DFT results

We ran r²SCAN on La2YFeRu2Si6 (#5) and found that its density of electronic states g(E) within roughly 0.4 eV on either side of the Fermi level is 0.603 states/eV per atom, its highest Γ-point phonon frequency of the simulation cell is 394.5 cm⁻¹ and its excess enthalpy over a mechanical mixture of C2/m La2YFe3Si6 and C2/m La2YRu3Si6 is -3.377 meV per atom.

We ran PBEsol on HgZnSn2Sb4 (#82) and found that its lowest ω_opt(Γ) (< 0 if imaginary) is 30.54 cm⁻¹.

When Cl3F (#36) is calculated with SCAN+rVV10, the average volume per atom is 22.7 A^3/atom.

When LaSc3N4 (#215) is calculated with HSE06, the calculated smallest direct gap is 3.192 eV.

As measured, InCuSe2 (I-42d) has a bulk modulus of 75 GPa. When InCuSe2 (R-3m) is calculated with PET-MAD-S 1.6 (machine-learned potential), the incompressibility is 52 GPa.

When Cu2MnSbS4 (#121) is calculated with PBEsol+DMFT, the largest paramagnetic-state d-shell local moment at long times is 4.308 μ_B and the maximum equal-time d-shell moment is 4.372 μ_B.

When AlVO4 (#63) is calculated with PBEsol, the incompressibility is 114 GPa.

When V3TaRu2 (#123) is calculated with PBEsol, the density of electronic states g(E) within roughly 0.2 eV on either side of the Fermi level is 1.151 states/eV per atom, the arithmetic mean of the Voigt and Reuss shear moduli is 79.14 GPa, the Hill-averaged Young's modulus is 214.6 GPa, the elastic stiffness coefficient c11 is 343.3 GPa, the elastic stiffness coefficient c12 is 227.6 GPa and the elastic stiffness coefficient c13 is 180.4 GPa.

We ran r²SCAN on LaAgSeTe (#166) and found that its orientationally averaged effective hole mass (harmonic average) is 0.765 mₑ.

We ran r²SCAN on BaB2PbO6 (#148) ((10-10) plane strained biaxially by +3%) and found that its static dielectric constant ε0 is 12.7.

We ran PET-OMat-S (machine-learned potential) on Sc3ZrCu2 (#123) ((001) plane strained biaxially by -2.4%) (remark: without LO-TO splitting) and found that its highest phonon wavenumber at q = 0 (without LO–TO splitting) is 209 cm⁻¹.

We ran r2SCAN+D3(BJ) on TiZr2S2Se4 (#12) (remark: without LO-TO splitting) and found that its highest phonon wavenumber at q = 0 (without LO–TO splitting) is 317 cm⁻¹.